According to GGA-PBE, RhO2 (P42/mnm, tetragonal) (at 6 GPa) has an electronic DOS in a window of about ±0.2 eV centered on the Fermi energy of 0.626 states/eV per atom. According to GGA-PBE, BeCdZnTe3 (P3m1) has a lowest Γ-point phonon frequency excluding acoustic modes (imaginary reported as negative) of 32.20 1/cm. In the lab, unstrained Li3Sb (β, Fm-3m) shows a band gap of 1.25 eV. At the PBEsol+D3(BJ) level, cubic Li3Sb (+1.8% shear strain between [001] and [110]) shows a calculated energy band gap of 0.71 eV. According to GGA-PBEsol, rock salt ZnO (Fm-3m, cubic) (remark: doubtful) has a c11 of 257.3 GPa. According to GGA-PBEsol, K3OI (Pm-3m) has a VRH Poisson's ratio of 0.224, a longitudinal acoustic velocity (polycrystalline average) of 3.683 km/s, a speed of sound (shear waves, polycrystal) of 2.196 km/s and a θ_D^el of 234.9 K. At the GGA-PBEsol level, In2GaP2As (I-4m2, tetragonal) (remark: without LO-TO splitting) shows a highest phonon wavenumber at q = 0 (without LO–TO splitting) of 327 1/cm. At the DFT-LDA level, HfCu2In (Fm-3m, cubic) shows a volume of 15.2 Å³ per atom. At the GGA-PBEsol level, NaCl-type SnSe (remark: without LO-TO splitting) shows a highest phonon wavenumber at q = 0 (without LO–TO splitting) of 38 1/cm.